First-principles data

| crystal | symmetry | method | result |
|---|---|---|---|
| Hf2ON2 | C2/m | DFT (r2SCAN) | electron density of states mass 1.1 m_e; effective density of conduction states at 300 K 2.7e+19 per cm³; distance to the next conduction band 0.80 eV; hole mass 1.1 m_e; hole density of states mass 2.6 m_e; effective density of valence states at 300 K 1.1e+20 per cm³ |
| AuRb4HBr2 | P2/m | r2SCAN+rVV10 | electron density of states mass 0.90 m_e; effective density of conduction states at 300 K 2.1e+19 per cm³; distance to the next conduction band 0.24 eV; hole mass 11 m_e; hole density of states mass 9.5 m_e; effective density of valence states at 300 K 7.4e+20 per cm³ |
| AgLi2Br2Cl | Cmc2_1 | r2SCAN+rVV10 | electron density of states mass 0.43 m_e; effective density of conduction states at 300 K 7.1e+18 per cm³; distance to the next conduction band 1.89 eV; hole mass 5.6 m_e; hole density of states mass 6.9 m_e; effective density of valence states at 300 K 4.5e+20 per cm³ |
| Zn4Eu8Ba5O21 | I4/m | DFT (r2SCAN) | electron density of states mass 10 m_e; effective density of conduction states at 300 K 8.2e+20 per cm³; distance to the next conduction band of its spin 0.00 eV; distance to the conduction bottom of the other spin 3.29 eV; hole mass 6.4 m_e; hole density of states mass 4.8 m_e |
| Pb2Ag2RbF7 | Immm | DFT (r2SCAN) | electron density of states mass 0.52 m_e; effective density of conduction states at 300 K 9.5e+18 per cm³; distance to the next conduction band 3.34 eV; hole mass 1.5 m_e; hole density of states mass 5.0 m_e; effective density of valence states at 300 K 2.8e+20 per cm³ |
| BiCsO3 | R-3 | DFT (r2SCAN) | electron density of states mass 0.54 m_e; effective density of conduction states at 300 K 9.9e+18 per cm³; distance to the next conduction band 2.04 eV; hole mass 10 m_e; hole density of states mass 25 m_e; effective density of valence states at 300 K 3.1e+21 per cm³ |
| Bi2PmK3Se6 | C2/m | r2SCAN+rVV10 | electron density of states mass 0.93 m_e; effective density of conduction states at 300 K 2.2e+19 per cm³; distance to the next conduction band 0.76 eV; hole mass 0.97 m_e; hole density of states mass 5.6 m_e; effective density of valence states at 300 K 3.3e+20 per cm³ |
| Ba2KIO6 | R-3 | DFT (r2SCAN) | electron density of states mass 0.64 m_e; effective density of conduction states at 300 K 1.3e+19 per cm³; distance to the next conduction band 2.12 eV; hole mass 4.2 m_e; hole density of states mass 9.0 m_e; effective density of valence states at 300 K 6.8e+20 per cm³ |